Calculations on Na<sub>2</sub>Ni<sub>3</sub>Se<sub>4</sub> (space group No. 70) with r2SCAN+rVV10 yield a density of 5.00 g/cm³, an energy above competing phases of 44 meV/atom and a cohesive energy of 3.69 eV/atom.

With HSE06, we obtain for CsPdBr<sub>3</sub> (space group No. 221) a density of 5.42 g/cm³.

Calculations on rock-salt barium sulfide with r2SCAN+rVV10 yield a net moment of 0.00 μB/atom.

Calculations on HoIrSi (space group No. 62) with PBE yield a density of 11.94 g/cm³, an energy above competing phases of -40 meV/atom and a states at Fermi level of 0.37 per eV per atom.